Calculated properties

low-density a-InGaZnO4 model with ρ = 5.53 g·cm⁻³, In atom (neighbours O at 2.09, 2.12, 2.22 and 2.32 Å; H at 2.13 Å; nearest metal Zn at 3.00 Å; 2.13 Å from the defect) with the most spin in its sphere at an O vacancy holding one H (charge 0; as H on metal; the missing O was bonded to 1 In and 2 Ga; nearest metals Ga at 1.7 Å, In at 2.3 Å, Ga at 2.5 Å, Ga at 3.5 Å and Zn at 3.6 Å); r2SCAN (remark: not checked against measurements; a learned potential made the glass; it may ionize in a larger cell; this method's Ga and In couplings were 30 to 70% too small in two measured radicals; the isotropic part lacks core polarization; this form is never the stable one in HSE06); ¹¹⁵In hyperfine tensor average (A_xx + A_yy + A_zz)/3 3419 MHz; smallest-magnitude principal value of the ¹¹⁵In hyperfine tensor 3353 MHz; ¹¹⁵In A-tensor principal value (middle by absolute value) 3357 MHz; largest-magnitude eigenvalue of the In-115 hyperfine matrix 3546 MHz